Within PET-OMAD-S+D3(BJ) (machine-learned potential), InGaN2 (R-3m) is found to have a K0 of 203 GPa.
GeSnO4 (Cmmm) was studied in rigid-ion Morse (force field), where its K0 equals 247 GPa.
Within PBEsol, WS3 (Pm-3m) is found to have a K0 of 104 GPa.
HgZn3S3Se (P3m1) was studied in Stillinger-Weber (force field), where its K0 equals 82 GPa.
CaFeCoP2 (I-4m2) was studied in PET-OMat-S (machine-learned potential), where its K0 equals 69 GPa.
Pt (Fm-3m) was studied in PBE, where its K0 equals 250 GPa. Experiment gives Pt (Fm-3m) a bulk modulus of 276 GPa (fcc).
Within r²SCAN, AlSb (F-43m) is found to have a K0 of 56 GPa. When it is measured, the bulk modulus is 58.2 GPa (zincblende).
Within PBEsol, Nb3Se4 (P6_3/m) is found to have a K0 of 85 GPa.
ZrTa7Si8 (Amm2) was studied in PET-OMat-S (machine-learned potential), where its K0 equals 163 GPa.
Within MACE-MPA-0 (machine-learned potential), GaAlP2 (P3m1) is found to have a K0 of 87 GPa.
GdMn2AlAs (I4mm) was studied in SevenNet-0 (machine-learned potential), where its K0 equals 88 GPa.
Within LDA, ZrSi (Fm-3m) is found to have a K0 of 127 GPa.
B2 InRh (keeping the ZrRh lattice) was studied in PET-MAD-S 1.6 (machine-learned potential), where its K0 equals 101 GPa.
L12 ScPd3 (keeping the LuPd3 lattice) was studied in PET-MAD-S 1.6 (machine-learned potential), where its K0 equals 100 GPa.
Within SevenNet-l3i5 (machine-learned potential), RbKZn2F6 (P4/mmm) is found to have a K0 of 70 GPa.
Within PBE, Al3NP2 (P3m1) is found to have a K0 of 98 GPa.